formula  space group  theory  bulk modulus B$_0$ [GPa]
HgRh$_2$Mg$_3$  P4/mmm  r2SCAN  98
ScNb4C4  I4/m  r2SCAN  225
anti-CdI2-type tantalum hemicarbide  -  PBEsol  272
CaBaNa  Imma  r2SCAN+rVV10  11
LaCu3  R-3m  r2SCAN  91
CaSrO$_2$  R$\bar{3}$m  r2SCAN  104
Mn$_8$Ge  Fmmm  r2SCAN  81
Mn4FeGa  Cmmm  r2SCAN  105
BaBAsO5  P3121  r2SCAN+rVV10  89
Hf3Ru4In  Im-3m  r2SCAN  207
Ni$_3$B (trinickel boride)  Pnma  r2SCAN+rVV10  259
Bi$_3$La$_5$  P6$_3$/mcm  PBEsol  55
Sn$_2$CdCaAs$_4$  I$\bar{4}$  r2SCAN+rVV10  50
Zn$_2$NiTi$_3$  P$\bar{3}$m1  r2SCAN+rVV10  139
ZnYPO  R$\bar{3}$m  r2SCAN  108
BeDyGe  P$\bar{6}$m2  r2SCAN  97
Ta$_9$Co$_2$S$_6$  P$\bar{6}$2m  r2SCAN  138
Sm5In2Te2  Cmce  r2SCAN+rVV10  61
Zn$_2$RbSb$_2$  I4/mmm  r2SCAN  28
Ti2Nb5Mo4  C2/m  r2SCAN  184
Pt$_4$Ti$_3$Sb$_4$  I$\bar{4}$2m  r2SCAN  134
PtSrSb  P$\bar{6}$m2  r2SCAN  68
SnNi$_2$Y$_2$  Immm  r2SCAN+rVV10  100
CdLi$_8$  I4/mmm  r2SCAN  17